First-principles data

formula & symmetry & case & theory & remark & result \\
\hline
gas-phase dissociative electron attachment e⁻ + InMe2(hfac) → InMe(hfac) + CH3⁻ & - & hfac: hexafluoroacetylacetonato & r²SCAN-D4//ωB97X-D3(BJ) & not checked against measurements & 0 K thermochemical threshold energy 2.66 eV \\
clean (001)-oriented C54 TiSi₂ surface & - & O atom (bonded to 2 Si and Ti of the surface) of reacted NO (split into N (on Si and Ti) and O (on Si and Ti)), coverage = 0.64/nm2 & r²SCAN+rVV10 & the thin slab distorts; the surface is metastable, as it has a lower form; other products may be lower & min. O-Si bond length (to surface) 1.73 angstrom; length of the longest bond from oxygen to surface silicon 1.77 angstrom; O–Ti(surf) bond length 2.19 angstrom; height along the surface normal, measured from the adsorbate-free slab's topmost heavy atom 0.8 angstrom \\
low-density a-InGaZnO₄ model with ρ = 4.75 g·cm⁻³ & - & O atom (neighbours Ga at 1.86 Å (which has 4 O), Ga at 1.87 Å (3 O), Ga at 1.94 Å (4 O); 3.0 Å from the defect) at an O vacancy (charge +1; the missing O was bonded to 1 Ga and 2 Zn; nearest metals Ga at 1.8 Å, Zn at 2.6 Å, Zn at 2.8 Å, In at 3.0 Å and Ga at 3.7 Å) & DFT-r2SCAN & a learned potential made the glass; this form is never the stable one in HSE06 & N_s↑ − N_s↓ in the atom's PAW sphere 0.005 electrons; p-orbital spin population in the atom's PAW sphere 0.055 electrons \\
Mo₂C & Pbcn & r2SCAN-relaxed structure, a < c < b & DFT-r2SCAN & - & Fermi velocity averaged over the Fermi surface 4.67 ×10⁵ m/s \\
(10-10) surface of fluorinated wurtzite-type ZnO, 11.9 F atoms/nm² & - & reaction Zn* + 2 F* + 2 HI(g) → Zn vacancy + ZnI2(g) + 2 HF(g) at a top Zn atom (originally bonded to 4 F and 1 O), 1.34 nm^2 surface supercell & HSE06-D3(BJ)//r²SCAN+rVV10 & r2SCAN+rVV10 missed its lab check on which materials etch; the surface is metastable, as it has a lower form & net reaction energy per atom removed 0.54 eV \\
a-GeS₂ & - & reaction Ge-S + H2O → Ge-OH + H-S of one molecule with one Ge-S bond, one site chosen for a low-lying TS, d(Ge–S) = 2.15 Å, ∠Ge–S–Ge = 105°, 3 S on the attacked Ge, 2 Ge on the leaving S & transition-state theory on r²SCAN+rVV10 & not checked against measurements; a learned potential made the glass; the attacked bond doesn't fully break; no tunnelling or back reaction & log₁₀ A (pre-exponential factor A in s⁻¹, with zero-point correction, 25 °C) 14.6; intrinsic rate constant at 400 °C with the molecule in place at the bond (log10 of the value in s⁻¹) 5.1; log10 of the rate in s⁻¹, normalized per bond, at the equilibrium gas loading for 1 bar and 400 °C 5.1; log₁₀ A (pre-exponential factor A in s⁻¹, with zero-point correction, 400 °C) 13.7; intrinsic rate constant at 900 °C with the molecule in place at the bond (log10 of the value in s⁻¹) 8.5; log10 of the rate in s⁻¹, normalized per bond, at the equilibrium gas loading for 1 bar and 900 °C 6.5 \\
the gas-phase dissociation SeO(OH)⁻ → SeO⁻ + OH & - & - & ωB97M-V//ωB97X-D3(BJ) & not checked against measurements & ΔE of dissociation at 0 K 2.56 eV \\
the Si vacancy on Rh/Si-terminated B20 RhSi(100) & - & ideal cut, lowest-energy termination & RPBE & not checked against measurements & E_form^eff (T = 300 °C, vs. bulk crystal at exact stoichiometry) 0.57 eV \\
otherwise H-covered Si(110) & - & band of the bend of SiH bonded to three Si (6 modes per cell) at the reacting site after the step AsH3(g) → AsH2* + H* (at two bonded surface atoms (bare Si and bare Si)), 1.3 nm² cell & DFT-PBEsol & not checked against measurements; the product may have lower forms & infrared intensity per cell for polarization perpendicular to the surface 3.8 km/mol \\
amorphous SiO2 with 4.1 OH per nm² & - & reaction Hhfac → hfac* + H* (by O-H scission, opening one of the surface's Si-O bonds; Hhfac = hexafluoroacetylacetone (enol)), 1.45 nm² cell & rev-vdW-DF2//r²SCAN+rVV10 & r2SCAN+rVV10 missed its lab check on barriers; one patch of a glass that a learned potential made; the slab has a lower form & transition-state energy relative to the adsorbed state 1.20 eV; E_TS − E(separated reactants) 0.40 eV \\
B at the Ir(111)/TiN(111) coincidence interface with N-terminated TiN & - & 1 solute per 1.02 nm², 16:13 surface unit cell match, twist angle 13.9°, TiN strain 0.8% and 0.8% & DFT-r2SCAN & not checked against measurements; an idealized interface, with no sites tried inside the TiN & solute trapping energy at the most stable trap site relative to an interstitial site in bulk Ir, negative if trapped -1.68 eV \\
clean RuAl(110) & - & Cl atom (bonded to W, and to Al and 2 Ru of the surface) of intact adsorbed WCl6, coverage = 1.00/nm2 & r²SCAN ΔSCF on r²SCAN+rVV10 geometries & its lab check passed, but had no case like this; at best metastable, as a reacted form is lower & chlorine 2p3/2 electron binding energy below the Fermi level after calibration against a single experimental peak 199.41 eV \\
O adsorbed on free-standing single-layer SnO & - & - & r²SCAN+rVV10 & one charge is never the lowest in HSE06 (negative U); such values missed their lab check & charge-state transition level (+2/+1) referenced to the VBM 0.09 eV; charge-state transition level (+2/+1) under the CBM 3.33 eV; vacuum-aligned ε(+2/+1) -5.76 eV; charge-state transition level (+1/0) referenced to the VBM 0.24 eV; charge-state transition level (+1/0) under the CBM 3.17 eV; vacuum-aligned ε(+1/0) -5.61 eV \\
Ga(C₂H₄NO₂)₂(H₂O)₂⁺ (aq) & - & octahedral, singlet, ligand bound by 2 amine N and 2 carboxyl O; ligand, in any protonation state: glycinate & B3LYP-D4/C-PCM with no outer waters & - & d(O–H) of the most positively charged hydrogen 0.973 angstrom; ZPE 505.9 kJ/mol; coordination number of the Ga center 6 \\
the reaction Al(CH3)2* + MoO2Cl2* → Al(CH3)2Cl* + MoO2Cl* on Mo(110) & - & - & harmonic transition-state theory on r²SCAN+rVV10//rev-vdW-DF2 & the same calculation in rev-vdW-DF2 missed its lab check on barriers; only an estimate, as no saddle converged & log10(k_f/s⁻¹) at 200 °C, per site at unit coverages 8.2; log10(k_f/s⁻¹) at 300 °C, per site at unit coverages 8.9; log10(k_f/s⁻¹) at 400 °C, per site at unit coverages 9.4; log10 of the reverse rate constant in s⁻¹ at 300 °C, per site at unit coverages 9.6 \\
4H-SiC & P63mc & Co on Si's site, 4H polytype, charge -1, spin 2, on the hexagonal site of Si, about Cs symmetry, nucleus: Co with 4 C at 1.98 to 2.00 Å, part of the defect and with the most spin & r²SCAN on HSE06 geometries & the ground state is unsure & spin density integrated over the atom's Voronoi cell 2.660 electrons \\
HfO₂ & Pca2₁ & O self-interstitial (Oᵢ), charge -1, spin 1/2, about C1 symmetry, nucleus: O with 3 Hf at 2.03 to 2.18 Å, 2.37 Å from the atom with the most spin & DFT-HSE06 & this charge is never the stable one; the electron may be partly the host's own & p-orbital spin population in the atom's PAW sphere 0.014 electrons \\
gas-phase ligand-exchange reaction RhCl₃ + Zn(C₂H₅)₂ → Rh(C₂H₅)Cl₂ + Zn(C₂H₅)Cl & - & - & CCSD(T)//ωB97X-D3(BJ) & not checked against measurements; a ground state's spin is unsure & ΔH_rxn at 298 K -198.5 kJ/mol \\
the reaction CH2NH2* → CH2NH* + H* on Cu(111) & - & - & harmonic transition-state theory on r²SCAN+rVV10//rev-vdW-DF2 & the same calculation in rev-vdW-DF2 missed its lab check on barriers & log10(k_1/s⁻¹), forward step, T = 200 °C 2.5; log10(k_1/s⁻¹), forward step, T = 300 °C 4.7; log10(k_1/s⁻¹), forward step, T = 400 °C 6.2; log10 of the reverse rate constant in s⁻¹ at 300 °C, per site at unit coverages 3.7 \\
bixbyite In₂O₃ & Ia-3 & C-for-O substitution (C_O), net charge +2 e & DFT-r2SCAN & - & Bader charge on a single O atom at 1.7 Å from the defect centre -1.27 e; Bader charge on a single In atom at 1.9 Å from the defect centre 1.75 e; Bader charge on a single In atom at 2.2 Å from the defect centre 1.38 e; Bader charge on a single O atom at 2.4 Å from the defect centre -1.28 e; Bader charge on a single O atom at 2.6 Å from the defect centre -1.27 e; Bader charge on a single In atom at 2.6 Å from the defect centre 1.81 e \\
MoSi₂ & I4/mmm & freestanding 1.13 nm thick membrane with (110) surface orientation, made, 5 layers of atoms, upper face decorated with ordered oxygen adatoms at an areal density of 5.6 nm⁻² & DFT-r2SCAN & this method missed its lab check on elements' work functions & average work function of the top and bottom surfaces 4.34 eV \\
gas-phase dissociation mmp → CH3OCH2C(CH3)2 + O & - & parent molecule: 1-methoxy-2-methyl-2-propoxyl radical & CCSD(T)//ωB97X-D3(BJ) & not checked against measurements & bond dissociation energy D_0 3.94 eV \\
the gas-phase reaction RuO4 + SiF(OH)(OSiH3)2 → RuO3(OSiF(OSiH3)2)(OH) & - & second reactant: a molecular model of a silanol beside a fluoride; surface modeled: silica & PBE0-D3(BJ)//ωB97X-D3(BJ) & not checked against measurements & ΔH‡ (298 K, singlet path, vs. separated reactants) 109.5 kJ/mol \\
wurtzite Al0.75Sc0.25N with Ga on 8.33% of the cation sites & - & (0001) film at 0% biaxial strain, one quasi-random Al32Sc12Ga4N48 cell & r²SCAN+rVV10 & - & mean atomic charge of Al from Bader analysis 2.50 e; mean atomic charge of Ga from Bader analysis 1.64 e; mean atomic charge of Sc from Bader analysis 1.89 e; mean atomic charge of N from Bader analysis -2.27 e \\